V_O–Cl complex near the a-SiO₂/a-InGaZnO₄ interface, in the amorphous InGaZnO₄, 0.7 Å away from interface 2 / HISS (remark: one site in one model; not checked against measurements) / E_bind of Cl (isolated-atom reference, positive = stable against loss of the atom), same charge +1 with and without the atom: 3.25 eV